DFT results

Task: estimate the r2SCAN+rVV10 result for a single F atom adsorbed on clean RuO2(110) (remark: this method missed its lab check on barriers; the slab's magnetism may be an artefact).
Answer: ΔE_hop, easy direction 1.203 eV and adatom migration barrier for hopping in the second most favorable direction 2.965 eV